DFT results

[r²SCAN] rhombohedral AuLi₃C₄ (R3̄m, no. 166): net magnetization = 0.0 Bohr magnetons per atom
[r2SCAN+rVV10] tetragonal Ba₅PHF₈ (P4mm, no. 99): net magnetization = 0.0 Bohr magnetons per atom
[r²SCAN] cubic PtKSb (P2₁3, no. 198): net magnetization = 0.0 Bohr magnetons per atom
[r²SCAN] Mg2NiRh (Fm-3m): net magnetization = 0.0 Bohr magnetons per atom